First-principles data

## monoclinic HfO2, Cd-for-Hf substitution (CdHf), charge -2, atom: Hf with 7 O at 1.95 to 2.30 Å, 3.9 Å from the defect
PBEsol ΔSCF on r²SCAN geometries results
remark: such values missed their lab check, which had only other elements; the frozen core may make Hf's shifts 10 to 20% too large
binding-energy shift of the Hf 4f photoemission peak from its position in the defect-free material: -0.57 eV

## Σ7 (111) twist grain boundary in rock-salt MgO
DFT (r2SCAN) results
distance of closest approach between Mg atoms: 2.66 Å
shortest magnesium-oxygen distance: 1.83 Å
distance of closest approach between O atoms: 2.70 Å

## Si (Fd-3m), ordered alloy with Sb on 1 of 16 Si sites, neutral Si15Sb cell of symmetry F-43m
RPBE results
lattice constant a_avg expressed for the parent unit cell: 5.556 Å

## InGaZnO4 (amorphous, bare surface), C atom (in C2H5O; bonded to 3 H and C) of reacted Si(OEt)4 (split into C6H15O3Si (on O and Zn) and C2H5O (on Zn)), surface coverage 0.86 nm⁻²
HSE06 ΔSCF on r²SCAN+rVV10 geometries results
remark: its lab check passed, but had no case like this; one small patch, and a learned potential made the glass; other products may be lower
C 1s core ionization energy (relative to the vacuum level of the surface with no adsorbate, calibrated using one experimental peak): 290.23 eV

## Ru_i in amorphous MgSiO3, charge state q = +1, arithmetic mean over cells
HSE06 on r²SCAN geometries results
remark: not checked against measurements; a learned potential made the glass; a lower path may be missing
barrier to diffuse 10 Å from its lowest-energy site: 2.04 eV

## Ru(0001) with 6.0 Cl per nm² on its terrace, etch step *RuOCl + *Cl → RuOCl2(g) (the Ru is an adatom, and takes Cl from the terrace), 1.01 nm² cell
r²SCAN+rVV10 results
remark: not checked against measurements; a higher saddle may lie on the way; the open-shell product is less sure; the saddle may be that of another motion
E_a,overall (largest rise from any state to a later one, incl. desorption): 4.29 eV

## reaction CCl2BrI(g) → CCl2Br(g) + I(g)
ωB97M-V//ωB97X-D3(BJ) results
remark: not checked against measurements
bond dissociation energy D_0: 1.57 eV

## α-Si3N4 (P31c), interstitial Mn
hybrid DFT (HSE06) results
nearest-neighbour distance d_NN of Mn (neighbour: N), charge +2: 2.21 Å
nearest-neighbour distance d_NN of Mn (neighbour: N), charge +1: 2.39 Å
nearest-neighbour distance d_NN of Mn (neighbour: N), charge 0: 2.29 Å
nearest-neighbour distance d_NN of Mn (neighbour: Si), charge -1: 2.40 Å
nearest-neighbour distance d_NN of Mn (neighbour: N), charge -4: 2.18 Å